Task: estimate the vdW-DF2 result for benzotriazole adsorbed on Ru(0001), with a quarter layer of O in hcp hollows (2×2) (coverage 0.99 per nm², intact).
Answer: shortest N-Ru bond length between adsorbate and surface 2.19 Å